Calculated properties

crystal; space group; case; method; remark; result
NbMoS4; P-6m2; +2% biaxial strain in the (0001) plane; WC; doubtful: it includes the strain energy of another functional's geometry; E(ε) − E(0) 11.01 meV atom⁻¹
AgZr2; I4/mmm, tetragonal; +1% [100] uniaxial strain; MACE-MPA-0 (machine-learned potential); -; "E(ε) − E(0) 0.453 meV atom⁻¹; applied uniaxial stress (σ > 0 for tension) 0.684 GPa"
RuSe2; Pnnm; -2.4% uniaxial strain along [010], other dimensions held; PBEsol; -; "E(ε) − E(0) 11.62 meV atom⁻¹; applied uniaxial stress (σ > 0 for tension) -8.674 GPa"
beta-Ga2O3; C2/m; +1% uniaxial strain along [010]; PET-OMat-S+D3(BJ) (machine-learned potential); -; "E(ε) − E(0) 0.865 meV atom⁻¹; applied uniaxial stress (σ > 0 for tension) 2.516 GPa"